Computed values

| formula | system | method | remark | result |
|---|---|---|---|---|
| otherwise H-covered Si(001)-2×1 | reaction SnH3* + H* → SnH2* + H2(g) (elimination from an adsorbed fragment; the group's H leaves with the other site's H) at the two atoms of one dimer (Ge-SnH3 and Ge-H), 2.36 nm² cell | HSE06-D3(BJ)//r²SCAN+rVV10 | not checked against measurements | reaction energy (to the separated products, at the best site found) 0.94 eV |
| the reaction Ta((CH3)3CN)(N(CH3)2)3* → Ta(CH3C(CH2)(CH3)N)(N(CH3)2)3* + H* on Al-terminated Al3Ta(110) | - | RPBE//rev-vdW-DF2 | this method puts whole depositions too far uphill | reaction energy with each species adsorbed separately 0.24 eV |
| CCCC(ads) → 2 C2(ads) on Ir(211) | - | r²SCAN+rVV10//rev-vdW-DF2 | not checked against measurements | reaction energy with each species adsorbed separately -1.16 eV |
| bare Ru(0001) | reaction [C5H7O2]* + Ru(C6H6)(chd) → [C5H7O2]Ru(C6H6)* + chd (Ru(C6H6)(chd) = (benzene)(1,3-cyclohexadiene)ruthenium) at a full inhibitor layer of acetylacetone (enol) (bound by Hacac → C5H7O2* + ½ H2; 2.5 per nm²), 1.57 nm² cell | rev-vdW-DF2//r²SCAN+rVV10 | not checked against measurements | overall reaction energy, separated reactants to separated products 1.99 eV |
| the reaction ScBr3* + AlI2* → AlBrI2* + ScBr2* on Al/Sc-terminated Al3Sc(111) | - | rev-vdW-DF2 | this method puts whole depositions too far uphill | reaction energy with each species adsorbed separately 0.71 eV |
| methylated a-SiO₂ slab modeling SiOCH, bearing 2.8 Si-CH₃ groups and 1.4 OH groups per nm² | reaction triazole → C2H2N3* + H* (by N-H scission, opening one of the surface's Si-O bonds; triazole = 1,2,4-triazole), in-plane cell area 1.45 nm² | rev-vdW-DF2//r²SCAN+rVV10 | not checked against measurements; one patch of a glass that a learned potential made; the slab may have a lower form | reaction energy from the separated reactants to the adsorbed products 0.44 eV |
| uncovered Mo(110) surface | etch step CH3Cl(g) → CH3 (on 3 Mo) + Cl (on 3 Mo) (CH3Cl breaking its C-Cl bond), 1.12 nm² slab cell | RPBE//r²SCAN+rVV10 | not checked against measurements | E(product) − E(separated reactants) -2.28 eV |
| W (110), bare | reaction MoO2Cl2 → MoOCl2* + O* at a full inhibitor layer of pyridine (bound by pyridine → C5H4N* + ½ H2; 4.7 per nm²), in-plane cell area 1.48 nm² | rev-vdW-DF2//r²SCAN+rVV10 | not checked against measurements; the inhibitors move aside, over an unknown barrier | reaction energy from the separated reactants to the adsorbed products -1.21 eV |
| AlN(0001) surface terminated by NH₂ on three quarters of the top Al and by NH₃ on the remaining quarter | reaction N-H* + MoO2Br2 → N-MoOBr2(OH)*, in-plane cell area 1.00 nm² | ωB97M-V//r²SCAN+rVV10 | not checked against measurements; other bonds change too; the polar slab has an unscreened field | reaction energy before product desorption, relative to the separated reactants, with the surface annealed -1.02 eV |
| reaction chain-C6* → 2 CCC* on Ni-terminated δ-Ni2Si(100) (axes b < a < c) | chain-C6: a chain of bare carbon atoms | r²SCAN+rVV10//rev-vdW-DF2 | not checked against measurements | reaction energy with each species adsorbed separately 1.18 eV |
| elementary step SiF₂CH₃* → SiFCH₃* + F* on the Si-terminated (011) surface of PtSi (axes b < a < c) | - | rev-vdW-DF2 | not checked against measurements | reaction energy with each species adsorbed separately -0.03 eV |
| the reaction Rh(acac)(cod)* + O* → Rh(CH3C(O)CHC(CH2)O)(cod)* + OH* on Rh(111) | acac: acetylacetonate, cod: 1,5-cyclooctadiene | r²SCAN+rVV10//rev-vdW-DF2 | this method puts whole depositions too far uphill; the slab's lower magnetic state isn't used | reaction energy with each species adsorbed separately -0.15 eV |
| Al(111) with 3.6 H per nm² on its terrace | etch step *AlH2 + *H → AlH3(g) (the Al is an adatom, and takes H from the terrace), 1.10 nm² cell | r²SCAN+rVV10 | not checked against measurements | reaction energy to the separated products 0.89 eV; energy of reaction to the adsorbed products, desorption energy not included -0.47 eV; energy to desorb the gaseous product 1.36 eV; E(adsorbed product, lowest form found) − E(reactant state) -0.56 eV; E_des of the product from its lowest-energy adsorbed state found 1.46 eV |
| Cu (111), bare | reaction Hf(NMe2)4 → Hf(NMe2)3* + NMe2* (Hf(NMe2)4 = tetrakis(dimethylamido)hafnium) at a full inhibitor layer of diethyl sulfide (bound by Et2S → C4H9S* + ½ H2; 2.7 per nm²), in-plane cell area 1.48 nm² | optB88-vdW//r²SCAN+rVV10 | not checked against measurements; a product has no bond to the surface, and might desorb; the inhibitors move aside, over an unknown barrier | reaction energy from the separated reactants to the adsorbed products 0.11 eV |
| TiN(111) capped by 1 ML O in the next-layer N positions, with one in three O bearing H | reaction O-H* + CoCp2 → O-Co(C5H5)* + CpH (CoCp2 = bis(cyclopentadienyl)cobalt), in-plane cell area 0.93 nm² | RPBE//r²SCAN+rVV10 | not checked against measurements | overall reaction energy, separated reactants to separated products 0.65 eV; energy of the separated products relative to the separated reactants, with surface annealing 0.76 eV |
| amorphous Si3N4 with 4.3 NH2 and 4.3 NH per nm² | reaction Ru(C6H6)(chd) → Ru(C6H6)* + chd (Ru(C6H6)(chd) = (benzene)(1,3-cyclohexadiene)ruthenium) at a full inhibitor layer of acetylacetone (enol) (bound by Hacac + NH2* → C5H7O2* + NH3; 3.4 per nm²), less one molecule per cell,, 1.16 nm² cell | rev-vdW-DF2//r²SCAN+rVV10 | not checked against measurements; a spectator ligand has slipped on or left its metal; its edge-sharing tetrahedra may be unusually reactive; one patch of a glass that a learned potential made; the slab has a lower form | overall reaction energy, separated reactants to separated products 2.96 eV |
| MoO₂Cl₂* → MoO₂Cl* + Cl* on the Si-terminated (101̄1) surface of hexagonal MoSi₂ | - | r²SCAN+rVV10//rev-vdW-DF2 | this method puts whole depositions too far uphill | reaction energy with each species adsorbed separately -0.51 eV |
| reaction Si₂H₆* + Cl* → SiH₃SiH₂* + HCl* on the Co/Si-terminated CoSi(100) surface | - | r²SCAN+rVV10//rev-vdW-DF2 | not checked against measurements; the slab's lower magnetic state isn't used | reaction energy with each species adsorbed separately 0.45 eV |
| a-Ta₂O₅ slab with 4.7 surface OH per nm² | reaction [C2H5O]* + MoCl5 → Cl* + [C2H5O]MoCl4 at a full inhibitor layer of ethanol (bound by EtOH + OH* → C2H5O* + H2O; 4.7 per nm²), in-plane cell area 1.27 nm² | optB88-vdW//r²SCAN+rVV10 | not checked against measurements; in the adsorbed product the ligand only bridges to the surface; one patch of a glass that a learned potential made; the slab has a lower form | reaction energy from the separated reactants to the adsorbed products -1.36 eV |
| disordered RuO₂ layer on Ru(0001), with 3.8 OH per nm² (a model of ruthenium's native oxide) | reaction Ru(tmm)(CO)3 → Ru(tmm)(CO)2* + CO (Ru(tmm)(CO)3 = tricarbonyl(trimethylenemethane)ruthenium) at a full inhibitor layer of butanethiol (bound by BuSH + OH* → C4H9S* + H2O; 3.8 per nm²), in-plane cell area 1.57 nm² | optB88-vdW//r²SCAN+rVV10 | not checked against measurements; its electronic state is in doubt; one patch of a glass that a learned potential made; other bonds change too | overall reaction energy, separated reactants to separated products 1.70 eV |
| reaction cyclo[CH(SiI₂)CHCHCHCH]* → cyclo[CH(SiI)CHCHCHCH]* + I* on Si-terminated Mo₃Si(110) | - | RPBE//rev-vdW-DF2 | not checked against measurements | reaction energy with each species adsorbed separately 0.04 eV |
| the reaction Al(CH3)3Cl* + Cu* → Al(CH3)2Cl* + Cu(CH3)* on Al-terminated θ-CuAl2(001) | - | optB88-vdW//rev-vdW-DF2 | this method puts whole depositions too far uphill; the surface itself rearranges | reaction energy with each species adsorbed separately -0.31 eV |
| amorphous Si₂₈B₂₄N₅₄C₈H₁₀ cell representing SiBCN with 8 at.% H | reaction Si-C + H2O → Si-OH + H-C of one molecule with one Si-C bond, for one representative 1.81 Å Si–C bond, attacked Si coordinated by 2 N and 2 C, leaving C by 2 B and 2 Si, at 81°, 104° and 132° to the breaking bond | PBE0-D3(BJ) on r²SCAN+rVV10 geometries | the same calculation in r2SCAN+rVV10 missed its lab check on reaction energies; the glass is a bond-switching model; other bonds change too; this glass's gap and easiest reactions may be those of defects; the attacked bond doesn't fully break | energy of the product minus that of the free molecule plus the empty glass 2.08 eV |
| bond scission in SiF₂N(CH₃)₂* giving N(CH₃)₂* and SiF₂* on C49-TiSi₂(021) terminated by Si atoms (lattice constants a < c < b) | - | r²SCAN+rVV10//rev-vdW-DF2 | not checked against measurements | reaction energy with each species adsorbed separately -0.31 eV |
| surface reaction AlH(N(CH₃)₂)(ads) → Al(N(CH₃)₂)(ads) + H(ads) on CoAl(110) with Al/Co termination | - | optB88-vdW//rev-vdW-DF2 | this method puts whole depositions too far uphill | reaction energy with each species adsorbed separately -0.11 eV |
| NiSi(010) surface step HCN(ad) → CN(ad) + H(ad) (Ni/Si-terminated, cell edges b < a < c) | - | rev-vdW-DF2 | not checked against measurements | reaction energy with each species adsorbed separately 0.17 eV |
| dissociation of adsorbed SiClI₃ into SiClI₂* and I* on Si-terminated CoSi₂(111) | - | optB88-vdW//rev-vdW-DF2 | not checked against measurements | reaction energy with each species adsorbed separately -1.22 eV |
| amorphous HfO2 with 6.7 OH per nm² | reaction O-H* + Hf(NMe2)4 → O-Hf(NMe2)3* + HNMe2 (Hf(NMe2)4 = tetrakis(dimethylamido)hafnium) at a full inhibitor layer of ethanol (bound by EtOH + OH* → C2H5O* + H2O; 5.9 per nm²), less one molecule per cell,, 1.19 nm² cell | HSE06-D3(BJ)//r²SCAN+rVV10 | not checked against measurements; one patch of a glass that a learned potential made; the separated products may be too high | overall reaction energy, separated reactants to separated products -0.20 eV |
| a-Al₂O₃ slab with 7.2 surface OH per nm² | reaction CHO2* + H* → H2 + CO2* at a full inhibitor layer of HCOOH (bound by HCOOH + OH* → CHO2* + H2O; 4.5 per nm²), in-plane cell area 1.11 nm² | ωB97M-V//r²SCAN+rVV10 | r2SCAN+rVV10 missed its lab check on layers' densities and losses; a product that is written as adsorbed lies loose; one patch of a glass that a learned potential made; other bonds change too; the gaseous product is hardly bound there; the initial surface has a lower form; the slab has a lower form | reaction energy ΔE, products in the adsorbed state 1.09 eV |
| dissociation of adsorbed SiCl₂ into SiCl* and Cl* on Si-terminated TaSi₂(101̄2) | - | RPBE//rev-vdW-DF2 | not checked against measurements | reaction energy with each species adsorbed separately -0.53 eV |
| otherwise H-covered GaN(0001) | reaction NH2* + H* → NH3(g) (recombinative desorption) at two neighbouring top atoms (Ga-NH2 and Ga-H), H on three top atoms in four, 1.05 nm² cell | ωB97M-V//r²SCAN+rVV10 | not checked against measurements; the surface rearranged as it relaxed | reaction energy to the separated products 3.11 eV; E_rxn, adsorbed final state, no desorption 1.23 eV; desorption energy of the volatile product 1.88 eV |
| reaction Ru(acac)* → Ru* + acac* on Ru/Si-terminated CsCl-type RuSi(110) | acac: acetylacetonate | r²SCAN+rVV10//rev-vdW-DF2 | this method puts whole depositions too far uphill | reaction energy with each species adsorbed separately 0.63 eV |